HSE06 predicts that Mg4CoFe10O20 [I41/a, No. 88] has a volume of 11 Å³ per atom.
r2SCAN+rVV10 gives Sr2Bi2O7 [Imma] a volume of 15 Å³ per atom.
r2SCAN+rVV10 predicts that RuNbO5 [P-1] has a volume of 11 Å³ per atom.
r2SCAN predicts that half-Heusler TaPtGa has a volume of 18 Å³ per atom.